Computed values

With DFT (LDA), we obtain for RaSrPd₂O₆ in P3m1, trigonal (remark: doubtful: it includes the strain energy of another functional's geometry) an energy of mixing from RaPdO3 and SrPdO3 in the P63mc structure of 16.24 meV/atom.